Simulation summary

Sb2Te3 in No. 166
functional: Boltzmann equation in r²SCAN+rVV10
relative coherence contribution to the lattice thermal conductivity at room temperature (BTE, r2SCAN): 10.00 %
r2SCAN Boltzmann-transport lattice thermal conductivity anisotropy (highest/lowest direction) at room temperature: 2.88
lattice contribution to the thermal conductivity along the least conducting axis at room temperature, calculated by solving the BTE with the r²SCAN functional: 0.71 W/(m·K)
mean ratio of phonon line width to phonon frequency at room temperature (DFT-BTE, r2SCAN): 3.20 %
average lattice thermal conductivity at room temperature (r2SCAN+rVV10): 1.6 W/(m·K)
measured: thermal conductivity = 1.63 W/(m K) (300 K, p-type)

NiWO4 in P2/c
functional: Boltzmann equation in r²SCAN
relative coherence contribution to the lattice thermal conductivity at room temperature (BTE, r2SCAN): 3.32 %
mean ratio of phonon line width to phonon frequency at room temperature (DFT-BTE, r2SCAN): 1.65 %